DFT results

Σ3 (112)[1-10] symmetric tilt grain-boundary diffusion of the substitutional Zr–vacancy pair, vacancy on Ru sites, in CsCl-type RuAl
functional: r²SCAN
remark: not checked against measurements
segregation energy referenced to the identical defect in bulk RuAl (negative values favor segregation): -1.22 eV